Simulation summary

| Compound | Symmetry | System | Functional | Result |
|---|---|---|---|---|
| BaZn2AlSn | Fmm2 | - | DFT (LDA) | electronic DOS in a window of about ±0.4 eV centered on the Fermi energy 0.352 states/eV per atom |
| hafnium tritelluride | P2₁/m | - | vdW-DF3-opt1 | electronic DOS in a window of about ±0.4 eV centered on the Fermi energy 0.353 states/eV per atom |
| Nb₂Co₅Ni | Cmmm | - | DFT-r2SCAN | electronic DOS in a window of about ±0.4 eV centered on the Fermi energy 0.899 states/eV per atom; near-E_F spin polarization -61.42 %; maximum zone-centre vibrational frequency of the computational cell 260.7 cm-1; largest local spin magnetic moment μ_spin 1.401 μ_B; mixing energy relative to NbCo₃ and NbNi₃ in the I4/mmm structure 25.20 meV atom⁻¹ |
| W₂RuPt₃Ni₂ | Fmmm | - | DFT-PBEsol | electronic DOS in a window of about ±0.4 eV centered on the Fermi energy 1.059 states/eV per atom; G_H 116.4 GPa; E_Hill 309.4 GPa; maximum zone-centre vibrational frequency of the computational cell 218.1 cm-1; VRH Poisson's ratio 0.329; polycrystalline longitudinal sound velocity 5.086 km/s |
| Mg₆NbV₂Pb₃ | C2/m | constrained to the Mg₆Ti₂NbPb₃ lattice | DFT-HSE06 | electronic DOS in a window of about ±0.4 eV centered on the Fermi energy 0.231 states/eV per atom; near-E_F spin polarization -23.57 %; largest local spin magnetic moment μ_spin 2.800 μ_B |
| SrMgAuSi2 | F222 | - | r2SCAN+SOC | electronic DOS in a window of about ±0.4 eV centered on the Fermi energy 0.225 states/eV per atom |
| LaY₃Sc₄Sb₄ | I4mm | - | DFT-r2SCAN | electronic DOS in a window of about ±0.4 eV centered on the Fermi energy 0.825 states/eV per atom; maximum zone-centre vibrational frequency of the computational cell 251.4 cm-1; mixing energy relative to YScSb and LaScSb in the P4/nmm structure 15.05 meV atom⁻¹ |
| Co₃PtSi₈ | Pm3̄m | - | DFT (LDA) | electronic DOS in a window of about ±0.4 eV centered on the Fermi energy 0.307 states/eV per atom |
| NbVBr₆ | I4/mmm | - | optB86b-vdW+SOC | electronic DOS in a window of about ±0.4 eV centered on the Fermi energy 0.681 states/eV per atom; largest local spin magnetic moment μ_spin 2.257 μ_B; max. abs. orbital moment on a single atom 0.141 μ_B |
| TiTa₂V₃N₆ | P3m1 | constrained to the TiTa₂Nb₃N₆ lattice | r2SCAN+D3(BJ) | electronic DOS in a window of about ±0.4 eV centered on the Fermi energy 0.228 states/eV per atom; near-E_F spin polarization -26.73 %; largest local spin magnetic moment μ_spin 0.575 μ_B |
| W₈Al₃B | P422 | - | DFT-HSE06 | electronic DOS in a window of about ±0.4 eV centered on the Fermi energy 0.449 states/eV per atom; G_H 133.0 GPa; E_Hill 343.1 GPa; maximum zone-centre vibrational frequency of the computational cell 579.0 cm-1; mixing energy relative to W₂B and W₂Al in the I4/mcm structure 44.21 meV atom⁻¹; VRH Poisson's ratio 0.290 |
| Zr4AuIn | P2/m | - | MN15-L | electronic DOS in a window of about ±0.4 eV centered on the Fermi energy 0.908 states/eV per atom |